DFT results

Task: estimate the PBE+D3(BJ) result for Vac<sub>Al</sub><sup>0</sup> in ordered AgGa<sub>0.5</sub>Al<sub>0.5</sub>Se<sub>2</sub> (I-4) (relative to the pure elements, supercell of 32 atoms) (remark: doubtful: it includes the strain energy of another functional's geometry).
Answer: formation energy 3.55 eV

Q: What does r2SCAN+D3(BJ) give for In4Se3S (Pm)?
A: The electron effective mass is 0.13 m_e.

Task: estimate the rev-vdW-DF2 result for a sheet of 3R-NbS2 (R3m) (1 layer).
Answer: cleavage energy 0.40 J/m2

Task: estimate the RPBE result for a freestanding sheet of VSSe (remark: doubtful).
Answer: work function 5.35 eV

Task: estimate the MACE-MPA-0 (machine-learned potential) result for Vac<sub>Ga</sub><sup>0</sup> in Cu<sub>2</sub>GaScO<sub>4</sub> (copper gallium scandium oxide) (P-3m1) (relative to the pure elements, supercell of 32 atoms).
Answer: formation energy 5.97 eV

Task: estimate the HSE06@PBE result for a (010)-oriented surface of Si<sub>2</sub>GeN<sub>4</sub> (P2<sub>1</sub>/m) (d<sub>slab</sub> = 7.4 Å).
Answer: calculated smallest direct gap 2.340 eV

Task: estimate the GGA-PBE result for Vac<sub>Hf</sub><sup>0</sup> in HfZr<sub>3</sub>CN<sub>3</sub> (R3m) (32 atoms per supercell).
Answer: density of states within about 0.4 eV of the Fermi level 0.231 states/eV per atom

Task: estimate the GGA-PBE result for N<sub>O</sub> in rutile-type iridium dioxide (1 of 16 replaced).
Answer: density of states within about 0.4 eV of the Fermi level 0.442 states/eV per atom